First-principles data

crystal; symmetry; functional; plasma energy [eV]; root-mean-square Fermi velocity [×10⁵ m/s]; λ × ρ0 [×10⁻¹⁶ Ω m²]; minimum plasma frequency [eV]; highest plasma frequency ωp in any direction [eV]; ρλ along the most favorable axis [×10⁻¹⁶ Ω m²]
TiV2Pt9; P4/mmm; r2SCAN meta-GGA; 3.37; 3.17; 15.8; 2.81; 3.61; 13.9
Sr2CuTiS5 (strontium copper titanium sulfide); No. 36; r2SCAN meta-GGA; 1.62; 2.30; 45.2; 0.61; 2.38; 21.6
LaIn2Sb2 (lanthanum indium antimonide); No. 63; r2SCAN+rVV10; 4.35; 8.84; 24.9; 1.27; 5.32; 16.0
Na2TlHgCl6 (sodium thallium mercury chloride); No. 146; r2SCAN+rVV10; 1.03; 1.83; 89.4; 0.90; 1.26; 62.5